Computed values

When orthorhombic Bi$_2$FeO$_6$ (space group Pnnm) is calculated with DFT-r2SCAN, the magnetic moment is 0.23 μ_B/atom. We ran DFT-r2SCAN on monoclinic Sn$_3$Ge$_3$STe$_5$ (space group Cm) and found that its calculated minimum direct band gap is 0.637 eV. We ran TM on Pb2Sn3HgTe6 (space group C2/m) (remark: doubtful: it includes the strain energy of another functional's geometry) and found that its formation energy from the elements is -0.27 eV/atom. When monoclinic VTeS (space group P2/m) (spin polarization neglected) is calculated with r2SCAN+D3(BJ), the volume per atom is 20.9 Å^3/atom.